{"compound": "Sn₇Au₅", "space_group": "C2/m", "method": "r2SCAN+rVV10", "modulus of rigidity (G) [GPa]": 15, "elastic modulus [GPa]": 42}
{"compound": "Ge₂AsTe₄", "space_group": "C2/m", "method": "r2SCAN+rVV10", "modulus of rigidity (G) [GPa]": 20, "elastic modulus [GPa]": 53}
{"compound": "Bi₃Y₅", "space_group": "Pnma", "method": "r²SCAN", "modulus of rigidity (G) [GPa]": 33, "elastic modulus [GPa]": 83}
{"compound": "VSi₂₃O₄₈", "space_group": "C2", "method": "r²SCAN", "modulus of rigidity (G) [GPa]": 40, "elastic modulus [GPa]": 88}
{"compound": "ScLa₃O₆", "space_group": "Ia3̄", "method": "r²SCAN", "modulus of rigidity (G) [GPa]": 46, "elastic modulus [GPa]": 124}
{"compound": "Ga₃IrTb", "space_group": "Pm3̄m", "method": "r²SCAN", "modulus of rigidity (G) [GPa]": 64, "elastic modulus [GPa]": 164}
{"compound": "TiCrBr₆", "space_group": "P3̄1c", "method": "r2SCAN+rVV10", "modulus of rigidity (G) [GPa]": 11, "elastic modulus [GPa]": 26}
{"compound": "Ta₈Ti", "space_group": "I4/mmm", "method": "r2SCAN+rVV10", "modulus of rigidity (G) [GPa]": 54, "elastic modulus [GPa]": 149}
{"compound": "Sn₂MnO₆", "space_group": "P4₂/mnm", "method": "r2SCAN+U+rVV10", "modulus of rigidity (G) [GPa]": 106, "elastic modulus [GPa]": 274}
{"compound": "BiTl₃Te₂", "space_group": "I4/mmm", "method": "r2SCAN+rVV10", "modulus of rigidity (G) [GPa]": 15, "elastic modulus [GPa]": 40}
{"compound": "Cs₂CO₃ (cesium carbonate)", "space_group": "P2₁/c", "method": "r2SCAN+rVV10", "modulus of rigidity (G) [GPa]": 10, "elastic modulus [GPa]": 28}
{"compound": "Ce₂CN₄", "space_group": "P3̄m1", "method": "r²SCAN", "modulus of rigidity (G) [GPa]": 26, "elastic modulus [GPa]": 72}